DFT results

When the reaction O-H* + Hf(NMe2)4 → O-Hf(NMe2)3* + HNMe2 (Hf(NMe2)4 = tetrakis(dimethylamido)hafnium) on amorphous Ta2O5 with 4.7 OH/nm² (supercell area of 1.27 nm²) is calculated with r2SCAN+rVV10 (remark: one patch of a glass that a learned potential made; the slab has a lower form), the final-state (FS) bond length of the new Hf–O bond is 2.03 angstrom.
When the initial uptake of bis(ethylcyclopentadienyl)ruthenium after the inhibitor 2,2,6,6-tetramethyl-3,5-heptanedione (enol) (100 Pa; a layer with a one-molecule gap in each cell wherever it stays) on Ru(0001) (bare) versus SiOCH, represented by methylated amorphous SiO2 with 2.8 Si–CH3 and 1.4 OH per nm² (precursor supplied at 10 Pa) is calculated with transition-state theory on optB88-vdW//r2SCAN+rVV10 (no better than guessing on published processes) (remark: r2SCAN+rVV10 missed its lab check on sticking probabilities; first steps on ideal surfaces, not a film's selectivity; one patch of a glass that a learned potential made; the slab may have a lower form; this approach missed its lab check on selectivity; uptake on Ru(0001) is rough; uptake on SiOCH may be too high), the log10 of the uptake rate ratio of Ru(0001) to SiOCH at 250 °C is 14.6 and the log10 of the uptake rate ratio of Ru(0001) to SiOCH at 350 °C is 11.8.